DFT results

Compound, Method, Remark, Result
crystalline Cu3Mo on amorphous HfO2 with 7 O/nm² between them, r2SCAN, a learned potential made the glass, work function of the parted electrode 5.503 eV; unrelaxed work of separation 2.953 J/m²
Mo3Rh in contact with a-ZrO2, r2SCAN, a learned potential made the glass, work function of the parted electrode 4.214 eV; unrelaxed work of separation 2.735 J/m²
Fe3Rh in contact with a-ZrO2, r2SCAN, a learned potential made the glass, work function of the parted electrode 4.226 eV; unrelaxed work of separation 2.098 J/m²
"largely disordered LuW in contact with a-ZrO2, interfacial oxygen 4.5 nm⁻²", r2SCAN, a learned potential made the glass, work function of the parted electrode 3.348 eV
V3Be in contact with a-HfO2, r2SCAN, a learned potential made the glass, work function of the parted electrode 3.870 eV; unrelaxed work of separation 3.419 J/m²
"crystalline VAlN2 in contact with a-ZrO2, interfacial oxygen 7 nm⁻²", r2SCAN, a learned potential made the glass, work function of the parted electrode 6.432 eV
"crystalline Mo3HfN4 in contact with a-HfSiO4, interfacial oxygen 2 nm⁻²", r2SCAN, a learned potential made the glass, work function of the parted electrode 4.825 eV; unrelaxed work of separation 2.543 J/m²
"crystalline CuPt in contact with a-ZrO2, interfacial oxygen 4.5 nm⁻²", r2SCAN, a learned potential made the glass, work function of the parted electrode 6.242 eV; unrelaxed work of separation 2.025 J/m²
Ta3Mo on amorphous HfSiO4, r2SCAN, a learned potential made the glass, work function of the parted electrode 3.912 eV; unrelaxed work of separation 2.152 J/m²
Re3Pd in contact with a-Al2O3, r2SCAN, a learned potential made the glass, work function of the parted electrode 4.444 eV; unrelaxed work of separation 1.695 J/m²
largely disordered Zr3Pt in contact with a-Al2O3, r2SCAN, a learned potential made the glass, work function of the parted electrode 3.336 eV; unrelaxed work of separation 4.899 J/m²
"crystalline W3Hf in contact with a-ZrO2, interfacial oxygen 2 nm⁻²", r2SCAN, a learned potential made the glass, work function of the parted electrode 4.594 eV; unrelaxed work of separation 3.555 J/m²
BeCo on amorphous ZrO2, r2SCAN, a learned potential made the glass, work function of the parted electrode 4.265 eV; unrelaxed work of separation 3.356 J/m²
largely disordered SrW on amorphous HfO2 with 2 O/nm² between them, r2SCAN, a learned potential made the glass, work function of the parted electrode 2.724 eV; unrelaxed work of separation 2.988 J/m²
"crystalline NbC in contact with a-ZrO2, interfacial oxygen 4.5 nm⁻²", r2SCAN, a learned potential made the glass, work function of the parted electrode 5.231 eV
"largely disordered AlNi in contact with a-HfO2, interfacial oxygen 2 nm⁻²", r2SCAN, a learned potential made the glass, work function of the parted electrode 4.908 eV; unrelaxed work of separation 3.369 J/m²